First-principles data

We ran r2SCAN on Fe1 In4 Ir5 in P4/mmm, no. 123 and found that its mean Fe Bader volume is 9.4 Å3, its mean Ir Bader volume is 19.4 Å3 and its mean In Bader volume is 13.8 Å3.
When C11H14BCoF4 in Cc, no. 9 is calculated with r2SCAN+rVV10, the mean Co Bader volume is 9.4 Å3, the mean B Bader volume is 1.0 Å3, the mean C Bader volume is 10.7 Å3, the mean H Bader volume is 6.0 Å3 and the mean F Bader volume is 15.8 Å3.
We ran r2SCAN on V5FeIr4 in P4/mmm and found that its mean V Bader volume is 9.3 Å3, its mean Fe Bader volume is 13.4 Å3 and its mean Ir Bader volume is 18.4 Å3.
We ran r2SCAN on Ba1 F8 Mg2 in C2/m, no. 12 and found that its mean Ba Bader volume is 22.0 Å3, its mean Mg Bader volume is 4.6 Å3 and its mean F Bader volume is 12.9 Å3.
We ran r2SCAN+rVV10 on Na3 Pu1 Sc2 Te6 in C2/m, no. 12 and found that its mean Na Bader volume is 10.0 Å3, its mean Sc Bader volume is 12.1 Å3, its mean Pu Bader volume is 22.8 Å3 and its mean Te Bader volume is 46.7 Å3.
We ran r2SCAN+U+rVV10 on Cl6 Na1 Tl3 V1 in R-3m, no. 166 and found that its mean Na Bader volume is 8.8 Å3, its mean Tl Bader volume is 34.0 Å3, its mean V Bader volume is 11.3 Å3 and its mean Cl Bader volume is 31.8 Å3.
We ran r2SCAN+rVV10 on Ba2 Ga1 Te1 in Cmcm, no. 63 and found that its mean Ba Bader volume is 32.0 Å3, its mean Ga Bader volume is 42.9 Å3 and its mean Te Bader volume is 54.2 Å3.
When Na2 O9 Ti4 in C2/m, no. 12 is calculated with r2SCAN, the mean Na Bader volume is 10.0 Å3, the mean Ti Bader volume is 7.1 Å3 and the mean O Bader volume is 15.0 Å3.
We ran r2SCAN+rVV10 on Au1 Sb1 Te2 in R-3m, no. 166 and found that its mean Au Bader volume is 23.5 Å3, its mean Sb Bader volume is 26.3 Å3 and its mean Te Bader volume is 28.8 Å3.
When Sr2MnPt3Sn4 in P-4m2 is calculated with r2SCAN, the mean Sr Bader volume is 19.4 Å3, the mean Mn Bader volume is 16.6 Å3, the mean Pt Bader volume is 28.3 Å3 and the mean Sn Bader volume is 23.4 Å3.
We ran r2SCAN+rVV10 on C31H34Co3O6P3 in P1, no. 1 and found that its mean Co Bader volume is 10.2 Å3, its mean H Bader volume is 6.8 Å3, its mean C Bader volume is 11.3 Å3, its mean P Bader volume is 9.8 Å3 and its mean O Bader volume is 19.5 Å3.
We ran r2SCAN on Be2 Np1 Si2 in P4/nmm, no. 129 and found that its mean Np Bader volume is 19.8 Å3, its mean Be Bader volume is 3.0 Å3 and its mean Si Bader volume is 23.0 Å3.